{"compound": "substitutional Ge at the Ta site 1.2 Å below the Si-terminated TaSi2(10-12) surface", "system": "Ge relaxes off the site", "method": "rev-vdW-DF2", "z(Ge) − z(top atoms of clean surface) [angstrom]": 0.20, "deviation of the germanium atom from the regular lattice position [angstrom]": 2.16, "shortest Ge–Si distance [angstrom]": 2.39, "shortest Ge–Ta distance [angstrom]": 2.66, "AIM atomic charge q_Ge [e]": -0.10, "largest shift in a host atom's position [angstrom]": 1.07}
{"compound": "Ge in place of one Si atom 1.6 Å below the Ni/Si-terminated NiSi(010) surface", "system": "axes b < a < c", "method": "rev-vdW-DF2", "z(Ge) − z(top atoms of clean surface) [angstrom]": -1.60, "deviation of the germanium atom from the regular lattice position [angstrom]": 0.06, "shortest Ge–Ni distance [angstrom]": 2.31, "shortest Ge–Si distance [angstrom]": 2.67, "AIM atomic charge q_Ge [e]": 0.26, "largest shift in a host atom's position [angstrom]": 0.11}